DFT results

Ba3Au3Ag2 (Cmcm)
functional: MACE-MPA-0 (machine-learned potential)
remark: without LO-TO splitting
highest phonon wavenumber at q = 0 (without LO–TO splitting): 120 cm-1

V5CoPt4 (P4/mmm)
functional: PBEsol
remark: without LO-TO splitting
highest phonon wavenumber at q = 0 (without LO–TO splitting): 313 cm-1